Computed values

We ran r2SCAN+D3(BJ) on C12H10Cl2ZnN2O4 (space group P-1) and found that its density is 1.992 g/cm³, its mean distance to the nearest neighbour is 1.251 Å, its lattice constant a is 3.555 Å, its lattice constant b is 6.556 Å, its lattice constant c is 13.98 Å and its mean distance from the Zn site to its 6 nearest neighbours is 2.369 Å.
When C10H4Cl5NO2S (space group P-1, #2) (-3% strain applied along the [001] axis) is calculated with HSE06+D3(BJ) (remark: doubtful), the hole mass (harmonic mean over directions) is 4.007 m_e.
When Zn4SSePo2 (space group I-42m, #121) (+3% strain along the [110] axis, no transverse cell relaxation) is calculated with HSE06, the theoretical smallest direct gap is 0.794 eV.
When strontium gold tin selenide (SrAu2SnSe4) (space group I222, #23) (at p = 8 GPa) is calculated with HSE06, the theoretical band gap is 0.32 eV.
When ReW2S2Se4 (space group P3m1, #156) (at the lattice parameters of ReTi2S2Se4) is calculated with r2SCAN+rVV10, the density of states within about 0.2 eV of the Fermi level is 0.182 states/eV per atom.
When Y2SiCrO8 (space group I-4, #82) is calculated with RS-DDH, the theoretical smallest direct gap is 2.589 eV.
We ran GAM on Ni7Pd2 (space group P-31m) and found that its theoretical band gap is 0.00 eV.
When intermetallic Ag2AuAl (space group P4/mmm, #123) is calculated with MACE-MPA-0 (machine-learned potential), the bulk modulus is 90 GPa.
We ran EAM (force field) on intermetallic Co3AgAu3 (space group I4mm, #107) and found that its lowest optical phonon at the zone centre (negative if imaginary) is 49.86 cm⁻¹.
We ran GLLB-SC on InGa7Se5S3 (space group P3m1, #156) (at p = 3 GPa) and found that its electron effective mass is 0.51 m_e.
We ran HSE06 on orthorhombic potassium niobate (shear strain of +1.5% between the [001] and [100] directions) (remark: doubtful: the cells may differ in a second way, such as a distortion that only some of them made, so their differences needn't come from the stated change) and found that its electron effective mass is 0.56 m_e.
We ran r²SCAN on cobalt iridium germanide (CoIrGe2) (space group P21, #4) and found that its volume is 13.8 Å³/atom.